crystal; space group; case; method; remark; impurity solution energy relative to its pure element [eV]
romarchite (tin monoxide); -; dilute-limit W incorporation; r²SCAN+rVV10; "it replaces Sn; with a chemical potential of 0.0 eV for the replaced atom"; 3.03
V5Se4 (vanadium selenide); C2/m, No. 12; dilute-limit Te incorporation; DFT (r2SCAN); "it replaces Se; with a chemical potential of -2.12 eV for the replaced atom"; -1.22
Ti-W compound TiW; Fd-3m, No. 227; dilute-limit Ba incorporation; DFT (r2SCAN); "it replaces W; with a chemical potential of -0.11 eV for the replaced atom"; 4.87
δ-SnAu; -; dilute-limit Nb incorporation; DFT (r2SCAN); "it replaces Au; with a chemical potential of -0.21 eV for the replaced atom"; 0.82
B20 manganese monogermanide; -; dilute B_Ge; DFT (r2SCAN); with a chemical potential of 0.0 eV for the replaced atom; 1.33
Sc8C4N; R-3m; dilute Cu solute; DFT (r2SCAN); "it replaces C; with a chemical potential of -1.01 eV for the replaced atom"; 0.30
GaTi3N2 (gallium titanium nitride); P6_3/mmc, No. 194; dilute-limit Rh incorporation; DFT (r2SCAN); "it replaces Ga; with a chemical potential of -0.75 eV for the replaced atom"; -0.43
eta-Sn4Au; Ccce, No. 68; dilute-limit V incorporation; DFT (r2SCAN); "it replaces Au; with a chemical potential of -0.29 eV for the replaced atom"; 0.27